{"formula": "OH/NH-covered β-Si3N4(0001), with 6.0 OH nm⁻² and 6.0 NH nm⁻²", "case": "tricarbonyl(2,3-dimethylbutadiene)ruthenium adsorbed, supercell area of 1.50 nm²", "xc": "transition-state theory on r2SCAN+rVV10", "remark": "not checked against measurements; the slab has a lower form", "activation energy of non-dissociative desorption at 250 °C (Arrhenius) [eV]": 0.58, "log10 of the prefactor of molecular desorption in s⁻¹ at 250 °C": 18.3, "log10[k_des,mol (s⁻¹)] at 150 °C": 11.4, "log10[k_des,mol (s⁻¹)] at 250 °C": 12.7}
{"formula": "amorphous SiO2 with 4.1 OH per nm²", "case": "MoCl5 adsorbed on a full inhibitor layer of (dimethylamino)trimethylsilane (bound by SiMe3(NMe2) + H* → SiC3H9* + C2H7N; 2.8 per nm²), less one molecule per cell,, 1.45 nm² cell", "xc": "transition-state theory on r2SCAN+rVV10", "remark": "not checked against measurements; one patch of a glass that a learned potential made; the slab has a lower form; with estimated vibrations", "activation energy of non-dissociative desorption at 400 °C (Arrhenius) [eV]": 0.51, "log10 of the prefactor of molecular desorption in s⁻¹ at 400 °C": 16.5, "log10[k_des,mol (s⁻¹)] at 250 °C": 11.6, "log10[k_des,mol (s⁻¹)] at 400 °C": 12.7}
{"formula": "bare (110) face of molybdenum", "case": "TiCl4 adsorbed, supercell area of 1.12 nm²", "xc": "transition-state theory on rev-vdW-DF2//r2SCAN+rVV10", "remark": "this method missed its lab check on desorption; the adsorbed molecule has a nearly broken bond", "activation energy of non-dissociative desorption at 250 °C (Arrhenius) [eV]": 3.52, "log10[k_des,mol (s⁻¹)] at 150 °C": -25.3, "log10[k_des,mol (s⁻¹)] at 250 °C": -17.3, "log10[k_des,mol (s⁻¹)] at 350 °C": -11.9, "log10[k_des,mol (s⁻¹)] at 450 °C": -8.0}
{"formula": "TiN (100), bare", "case": "isopropanol adsorbed, supercell area of 1.16 nm²", "xc": "transition-state theory on r2SCAN+rVV10", "remark": "not checked against measurements; its electronic state is in doubt", "activation energy of non-dissociative desorption at 250 °C (Arrhenius) [eV]": 0.84, "log10 of the prefactor of molecular desorption in s⁻¹ at 250 °C": 16.8, "log10[k_des,mol (s⁻¹)] at 150 °C": 6.8, "log10[k_des,mol (s⁻¹)] at 250 °C": 8.7, "log10[k_des,mol (s⁻¹)] at 350 °C": 10.0, "log10[k_des,mol (s⁻¹)] at 450 °C": 10.9}
{"formula": "bare (110) face of tungsten", "case": "dimethylbis(methylcyclopentadienyl)hafnium adsorbed on a full inhibitor layer of aniline (bound by aniline → C6H6N* + ½ H2; 2.0 per nm²), supercell area of 1.48 nm²", "xc": "transition-state theory on r2SCAN+rVV10", "remark": "not checked against measurements; with estimated vibrations", "activation energy of non-dissociative desorption at 250 °C (Arrhenius) [eV]": 1.01, "log10 of the prefactor of molecular desorption in s⁻¹ at 250 °C": 18.4, "log10[k_des,mol (s⁻¹)] at 150 °C": 6.3, "log10[k_des,mol (s⁻¹)] at 250 °C": 8.6, "log10[k_des,mol (s⁻¹)] at 350 °C": 10.2}
{"formula": "amorphous Si2N2O with 1.7 NH2, 3.4 OH and 3.4 NH per nm²", "case": "PH3 adsorbed, 1.18 nm² cell", "xc": "transition-state theory on ωB97M-V//r2SCAN+rVV10", "remark": "not checked against measurements; one patch of a glass that a learned potential made; the slab has a lower form", "activation energy of non-dissociative desorption at 250 °C (Arrhenius) [eV]": 0.25, "log10[k_des,mol (s⁻¹)] at 150 °C": 11.4, "log10[k_des,mol (s⁻¹)] at 250 °C": 12.0, "log10[k_des,mol (s⁻¹)] at 350 °C": 12.4, "log10[k_des,mol (s⁻¹)] at 450 °C": 12.6}
{"formula": "bare (0001) face of ruthenium", "case": "tricarbonyl(trimethylenemethane)ruthenium adsorbed on a full inhibitor layer of 1,2,4-triazole (bound by triazole → C2H3N3*; 3.8 per nm²), less one molecule per cell,, supercell area of 1.57 nm²", "xc": "transition-state theory on optB88-vdW//r2SCAN+rVV10", "remark": "not checked against measurements; it binds more strongly between the inhibitors; with estimated vibrations", "activation energy of non-dissociative desorption at 250 °C (Arrhenius) [eV]": 0.81, "log10[k_des,mol (s⁻¹)] at 150 °C": 7.9, "log10[k_des,mol (s⁻¹)] at 250 °C": 9.7, "log10[k_des,mol (s⁻¹)] at 350 °C": 11.0}
{"formula": "Al2O3 (amorphous, bare surface)", "case": "MoF6 adsorbed, supercell area of 1.11 nm²", "xc": "transition-state theory on r2SCAN+rVV10", "remark": "one patch of a glass that a learned potential made; the adsorbed molecule has a nearly broken bond", "activation energy of non-dissociative desorption at 250 °C (Arrhenius) [eV]": 2.52, "log10 of the prefactor of molecular desorption in s⁻¹ at 250 °C": 17.9, "log10[k_des,mol (s⁻¹)] at 150 °C": -12.1, "log10[k_des,mol (s⁻¹)] at 250 °C": -6.3, "log10[k_des,mol (s⁻¹)] at 350 °C": -2.4, "log10[k_des,mol (s⁻¹)] at 450 °C": 0.3}
{"formula": "AlN(0001), with NH2 on three in four of the top Al atoms and NH3 on the rest", "case": "bis(2,4-dimethylpentadienyl)ruthenium adsorbed, 1.00 nm² cell", "xc": "transition-state theory on ωB97M-V//r2SCAN+rVV10", "remark": "not checked against measurements; the polar slab has an unscreened field", "activation energy of non-dissociative desorption at 250 °C (Arrhenius) [eV]": 0.74, "log10[k_des,mol (s⁻¹)] at 150 °C": 8.5, "log10[k_des,mol (s⁻¹)] at 250 °C": 10.2, "log10[k_des,mol (s⁻¹)] at 350 °C": 11.4, "log10[k_des,mol (s⁻¹)] at 450 °C": 12.2}
{"formula": "amorphous Ta2O5 with 4.7 OH per nm²", "case": "bis(acetylacetonato)dioxomolybdenum adsorbed, 1.27 nm² cell", "xc": "transition-state theory on rev-vdW-DF2//r2SCAN+rVV10", "remark": "not checked against measurements; one patch of a glass that a learned potential made; the slab has a lower form", "activation energy of non-dissociative desorption at 250 °C (Arrhenius) [eV]": 1.56, "log10[k_des,mol (s⁻¹)] at 150 °C": 3.1, "log10[k_des,mol (s⁻¹)] at 250 °C": 6.7, "log10[k_des,mol (s⁻¹)] at 350 °C": 9.0, "log10[k_des,mol (s⁻¹)] at 450 °C": 10.8}
{"formula": "bare (111) face of copper", "case": "HfCl4 adsorbed on a full inhibitor layer of acetic acid (bound by AcOH → C2H3O2* + ½ H2; 6.7 per nm²), less one molecule per cell,, supercell area of 1.48 nm²", "xc": "transition-state theory on r2SCAN+rVV10", "remark": "not checked against measurements; the inhibitors move aside, over an unknown barrier; with estimated vibrations", "activation energy of non-dissociative desorption at 250 °C (Arrhenius) [eV]": 2.22, "log10 of the prefactor of molecular desorption in s⁻¹ at 250 °C": 16.8, "log10[k_des,mol (s⁻¹)] at 150 °C": -9.6, "log10[k_des,mol (s⁻¹)] at 250 °C": -4.6, "log10[k_des,mol (s⁻¹)] at 350 °C": -1.1}
{"formula": "hydroxylated m-ZrO2(-111) slab carrying 4.5 bridging OH per nm²", "case": "H2O adsorbed on a full inhibitor layer of aniline (bound by aniline + OH* → C6H6N* + H2O; 2.3 per nm²), supercell area of 1.33 nm²", "xc": "transition-state theory on ωB97M-V//r2SCAN+rVV10", "remark": "r2SCAN+rVV10 missed its lab check on layers' densities and losses", "activation energy of non-dissociative desorption at 250 °C (Arrhenius) [eV]": 0.84, "log10[k_des,mol (s⁻¹)] at 150 °C": 6.1, "log10[k_des,mol (s⁻¹)] at 250 °C": 8.1, "log10[k_des,mol (s⁻¹)] at 350 °C": 9.4, "log10[k_des,mol (s⁻¹)] at 450 °C": 10.3}
{"formula": "amorphous HfO2 with 6.7 OH/nm²", "case": "(cyclopentadienyl)tris(dimethylamido)hafnium adsorbed on a full inhibitor layer of HCOOH (bound by HCOOH + OH* → CHO2* + H2O; 6.7 per nm²), supercell area of 1.19 nm²", "xc": "transition-state theory on HSE06-D3(BJ)//r2SCAN+rVV10", "remark": "not checked against measurements; one patch of a glass that a learned potential made; with estimated vibrations", "activation energy of non-dissociative desorption at 250 °C (Arrhenius) [eV]": 1.03, "log10[k_des,mol (s⁻¹)] at 150 °C": 6.8, "log10[k_des,mol (s⁻¹)] at 250 °C": 9.2, "log10[k_des,mol (s⁻¹)] at 350 °C": 10.8}
{"formula": "clean (001) surface of C54-type TiSi2", "case": "(1,3-cyclohexadiene)(p-cymene)ruthenium adsorbed, supercell area of 1.57 nm²", "xc": "transition-state theory on r2SCAN+rVV10", "remark": "not checked against measurements; the adsorbed molecule has a nearly broken bond; the slab has a lower form", "activation energy of non-dissociative desorption at 250 °C (Arrhenius) [eV]": 3.03, "log10 of the prefactor of molecular desorption in s⁻¹ at 250 °C": 19.7, "log10[k_des,mol (s⁻¹)] at 150 °C": -16.4, "log10[k_des,mol (s⁻¹)] at 250 °C": -9.5, "log10[k_des,mol (s⁻¹)] at 350 °C": -4.8, "log10[k_des,mol (s⁻¹)] at 450 °C": -1.5}
{"formula": "model native oxide of Cu: Cu2O(100), bridging OH coverage 5.6 per nm²", "case": "tricarbonyl(cycloheptatriene)molybdenum adsorbed, supercell area of 1.43 nm²", "xc": "transition-state theory on optB88-vdW//r2SCAN+rVV10", "remark": "not checked against measurements", "activation energy of non-dissociative desorption at 250 °C (Arrhenius) [eV]": 0.88, "log10[k_des,mol (s⁻¹)] at 150 °C": 7.5, "log10[k_des,mol (s⁻¹)] at 250 °C": 9.5, "log10[k_des,mol (s⁻¹)] at 350 °C": 10.9, "log10[k_des,mol (s⁻¹)] at 450 °C": 11.8}
{"formula": "amorphous TiO2 with 4.1 OH/nm²", "case": "MoO2Cl2 adsorbed on a full inhibitor layer of aniline (bound by aniline + OH* → C6H6N* + H2O; 2.7 per nm²), supercell area of 1.46 nm²", "xc": "transition-state theory on optB88-vdW//r2SCAN+rVV10", "remark": "not checked against measurements; one patch of a glass that a learned potential made; with estimated vibrations", "activation energy of non-dissociative desorption at 400 °C (Arrhenius) [eV]": 1.46, "log10[k_des,mol (s⁻¹)] at 250 °C": 3.4, "log10[k_des,mol (s⁻¹)] at 400 °C": 6.5, "log10[k_des,mol (s⁻¹)] at 550 °C": 8.5}